Calculations on K impurity in hexagonal Os in P6₃/mmc with optB86b-vdW on r²SCAN geometries (remark: the same calculation in r2SCAN missed its lab check on differences between solutes) yield an equilibrium Ea for diffusion via vacancies, from the ground-state site of 4.97 eV.

Calculations on Hf impurity in cubic W in Pm-3n with optB86b-vdW on r²SCAN geometries (remark: the same calculation in r2SCAN missed its lab check on differences between solutes) yield an equilibrium Ea for diffusion via vacancies, from the ground-state site of 6.52 eV.